First-principles data

| Formula | Symmetry | System | Theory | Remark | Result |
|---|---|---|---|---|---|
| ordered In0.5Ga0.5S | R3m | two-dimensional crystal, 4L | PBE+D3(BJ) | - | cleavage energy 0.31 J/m² |
| ordered BaZn0.75Cd0.25OSe | Pm | - | MACE-MPA-0 (machine-learned potential) | - | E_form -1.67 eV per atom |
| ordered Ga0.5Al1.5O3 | R3 | neutral Al-site vacancy (site 3 of 3), calculated in a cell of 40 atoms | LDA | - | average outward displacement of the defect's nearest neighbors 0.169 Å; maximum atomic displacement in the host lattice 0.212 Å |
| (10-10)-oriented Na2LiGa3S3Se3 surface | P31m | t_film = 16.7 Å | PBE | doubtful: the cells may differ in a second way, such as a distortion that only some of them made, so their differences needn't come from the stated change | average nearest-neighbor distance ⟨dNN⟩ 2.426 Å; separation of the film's two opposite outermost atomic planes 21.05 Å; shortest nearest-neighbor distance 2.208 Å |
| BaNi2PAs | I4mm | - | PBEsol | without LO-TO splitting | highest-frequency Γ mode without LO–TO splitting 342 cm⁻¹ |
| Sn2Ge3SiN8 | Pm | neutral Sn vacancy (site 2 of 2), 28-atom cell | HSEsol | - | calculated E_LUMO − E_HOMO 0.904 eV; largest on-site spin moment 0.619 μB |
| ordered Al0.75In0.25P | P-43m | - | CHGNet 0.3.0 (machine-learned potential) | - | modulus of rigidity (Hill average) 13.82 GPa; E_VRH 38.84 GPa; E_mix (ref. InP and AlP, both F-43m) -25.51 meV atom⁻¹; VRH Poisson's ratio 0.405; calculated Vickers hardness (empirical relation) 2.087 GPa; polycrystalline P-wave velocity 5.346 km/s |
| MgGeP2 | I-42d | Li substituting for Mg, 1 in 8 | PBE | - | a 5.809 Å; lattice constant c 10.61 Å; average distance from the dopant site to its 4 nearest neighbors 2.479 Å; atomic volume change ΔΩ/Ω0 -0.764 % |
| (11-20)-oriented KNaGe7 surface | P3m1 | t_film = 12.6 Å | r2SCAN | - | electron work function 2.65 eV |
| B2Al3P4As | R3m | - | HSE03 | - | calculated largest Eg near the Fermi energy 0.984 eV; calculated E_LUMO − E_HOMO 0.984 eV |
| Mg4H2O5 | P-3m1 | two-dimensional crystal, 1L | PBE+D3(BJ) | - | CBM effective mass 0.85 m_e |
| RuNiSi2 | - | (110) slab, ~8 Å thick, outermost Ru replaced by Co | r2SCAN+rVV10 | - | electron work function 5.06 eV |
| (11-20)-oriented hexagonal diamond Si surface | P63/mmc | d_slab = 5.7 Å, hydrogen termination | LDA | - | electron affinity χ 3.30 eV |
| PdNiGeSi | Pmc21 | (010) surface, 6.1 Å film | PBE | - | surface formation energy 1.40 J/m² |
| PbGeBr2I2 | P2/m | two-dimensional crystal, 3L | HSE03 | - | electron affinity χ 4.16 eV |
| (010)-oriented YSc5N6 surface | Cmmm | t_film = 6.8 Å | r2SCAN | - | surface formation energy 1.52 J/m² |